{"compound": "HfVRe", "space_group": "Imma", "system": "-1% uniaxial deformation along [100]", "method": "DFT (PBEsol)", "calculated band gap [eV]": 0.00}
{"compound": "MoSSe", "space_group": "P-6m2", "system": "+1.5% equibiaxial strain in (0001)", "method": "PBE+D3(BJ)", "out-of-plane strain ε⊥ for the (0001) orientation [%]": -0.545}
{"compound": "MgSc2HfO6", "space_group": "Imm2", "method": "LAK", "remark": "doubtful: it includes the strain energy of another functional's geometry", "ΔEf [eV/atom]": -3.55}
{"compound": "Tl2SnCl6 (thallium hexachlorostannate)", "space_group": "Fm-3m", "system": "-3.6% equibiaxial strain in (001)", "method": "PBEsol0", "calculated lowest direct bandgap [eV]": 4.138}
{"compound": "Mg2C", "space_group": "Fm-3m", "method": "MACE-MPA-0 (machine-learned potential)", "volume [Å³/atom]": 13.5}
{"compound": "ScInSiGeO7", "space_group": "P1", "method": "r2SCAN0", "calculated band gap [eV]": 6.29}
{"compound": "NaLiCu2Se2", "space_group": "P4mm", "system": "+3% uniaxial deformation along [001]", "method": "DFT (PBEsol)", "remark": "without LO-TO splitting", "highest optical phonon frequency at Γ [cm-1]": 229}
{"compound": "SnSi3Ge4", "space_group": "R3m", "method": "DFT (PBE)", "density of states within about 0.2 eV of the Fermi energy [states/eV per atom]": 0.054}
{"compound": "AlCu", "space_group": "R-3m", "method": "DFT (r2SCAN)", "density of states within about 0.2 eV of the Fermi energy [states/eV per atom]": 0.311}
{"compound": "Hf2TiO6", "space_group": "Immm", "method": "r2SCAN0", "calculated lowest direct bandgap [eV]": 4.306}
{"compound": "wurtzite beryllium selenide", "method": "MACE-MPA-0 (machine-learned potential)", "volume [Å³/atom]": 17.9}
{"compound": "BaCa2Bi2", "space_group": "Cmc2_1", "method": "MACE-MPA-0 (machine-learned potential)", "remark": "without LO-TO splitting", "highest optical phonon frequency at Γ [cm-1]": 186}